DFT results

thermal ALD of Ru on Ru(10-15) from Ru(N,N'-dimethylacetamidinate)2(CO)2, followed by N2H4, doses: 10 Pa for 2 s then 100 Pa for 10 s, with 5 s purges, Me-amd: N,N'-dimethylacetamidinate
functional: a mean-field microkinetic model on RPBE//rev-vdW-DF2 (worse than guessing on published processes)
remark: this model missed its lab check; every site acts as a step edge in the model; the precursor already loosens a ligand as it lands; the model has no sink for the precursor's carbon, so any that stays limits growth; unlimited, CVD-like growth from an endless supply of gas, with solid C favoured
net growth per cycle (GPC) of Ru at 200 °C: 4.4 atoms/nm²